Simulation summary

Crystal; Space group; System; Method; Remark; Result; experiment
monoclinic GeSiO4; #5; -2% biaxial strain in the (001) plane; PET-MAD-S 1.6 (machine-learned potential); -; "strain-induced change in total energy 2.831 meV per atom; mean biaxial stress (tension positive) -1.490 GPa"; -
TaV3N4; R-3m; -; r²SCAN+rVV10; -; theoretical energy gap 0.00 eV; -
trigonal Ca2HgCdS4; #156; -; PBEsol; -; conduction-band effective mass 0.13 m₀; -
Ba2CuS3; P-6; -; PBE; -; net magnetization 0.16 μ_B/atom; -
tetragonal TaZrCa2O6; #123; -; r²SCAN+rVV10; doubtful: it includes the strain energy of another functional's geometry; enthalpy of formation -3.28 eV per atom; -
monoclinic SnGeSiO6; #3; -; MACE-MPA-0 (machine-learned potential); -; lowest ω_opt(Γ) (< 0 if imaginary) -97.50 cm-1; -
rhombohedral Pt3CaSrO8; #160; -; PBEsol; -; hole effective mass (harmonic mean over directions) 2.541 m₀; -
trigonal HgCd2S2Se; #156; +0.8% biaxial strain in the (0001) plane; PBE; -; "lattice parameter a 4.297 Å; unit-cell edge length c 10.40 Å; crystallographic density D_x 5.678 g/cm^3; mean nearest-neighbor separation 2.603 Å; minimum first-shell distance around S 2.574 Å; longest S–X distance (X = first-shell neighbor) 2.598 Å"; -
orthorhombic PbTiBa2O6; #38; +3.6% biaxial strain in the (100) plane; PBEsol; -; "longest Ti–X distance (X = first-shell neighbor) 1.903 Å; strain perpendicular to the (100) plane -2.461 %"; -
GeZrBi2Br2; -; ultrathin sheet; LDA (VWN); doubtful; density of electronic states g(E) within roughly 0.2 eV on either side of the Fermi level 0.563 states/eV per atom; -
monoclinic MoTiGeSi3; #5; -2.25% biaxial strain in the (001) plane; SCAN; -; density of electronic states g(E) within roughly 0.2 eV on either side of the Fermi level 0.350 states/eV per atom; -
cubic NaMoCs2F6; #225; -; r2SCAN; -; "G_H 21.77 GPa; polycrystalline Young's modulus (Hill) 55.66 GPa; single-crystal elastic constant C11 68.62 GPa; single-crystal elastic constant C12 28.56 GPa; single-crystal elastic constant C44 23.01 GPa; maximum spin magnetic moment on a single atom 1.720 Bohr magnetons"; -
triclinic Sn3Si2GeO12; #1; -; mBJ; -; theoretical energy gap 4.46 eV; -
zinc blende indium arsenide; -; -0.75% uniaxial strain along [111]; PBE; -; "strain-induced change in total energy 0.376 meV per atom; uniaxial normal stress (compression negative) -0.565 GPa"; -
hexagonal NbCrAs2Cl2; #187; -; LDA; -; theoretical energy gap 0.00 eV; -
Zn4TeSe2S; P-42m; -; PET-OMat-S+D3(BJ) (machine-learned potential); -; bulk modulus 61 GPa; -
Co2CrGa; Fm-3m; -; PBEsol; -; "crystallographic density D_x 8.856 g/cm^3; mean nearest-neighbor separation 2.443 Å; lattice parameter a 5.643 Å; Cr-site bond length averaged over the 8 nearest neighbours 2.443 Å"; a = 5.805 Å (298 K)
tetragonal WTiYbO6; #99; -; PBEsol; -; "lattice parameter a 3.819 Å; unit-cell edge length c 7.789 Å; crystallographic density D_x 7.320 g/cm^3; mean nearest-neighbor separation 1.945 Å"; -
GdPtHgCd; F-43m; -; PBE; -; "lattice parameter a 7.042 Å; crystallographic density D_x 12.66 g/cm^3; mean nearest-neighbor separation 3.049 Å; minimum first-shell distance around Pt 3.049 Å; longest Pt–X distance (X = first-shell neighbor) 3.049 Å"; -
tetragonal CrZrNbN3; #107; +1% biaxial strain in the (001) plane; PBE; -; net magnetization 0.00 μ_B/atom; -
monoclinic TiNb2HfC4; #12; -; MACE-MPA-0 (machine-learned potential); -; lowest ω_opt(Γ) (< 0 if imaginary) 140.2 cm-1; -
Ga5PSb4; P4/mmm; at 6 GPa; r²SCAN+D4; doubtful; density of electronic states g(E) within roughly 0.2 eV on either side of the Fermi level 0.390 states/eV per atom; -
tetragonal PbNbBa2O6; #123; -; PBEsol; -; enthalpy of formation -2.43 eV per atom; -
alpha-GeTe; R3m; -1% biaxial strain in the (11-20) plane; PBE; without LO-TO splitting; highest-frequency Γ mode without LO–TO splitting 141 cm-1; unstrained GeTe (rhombohedral, R3m): highest zone-centre phonon = 122 cm⁻¹ (A1 mode, Raman)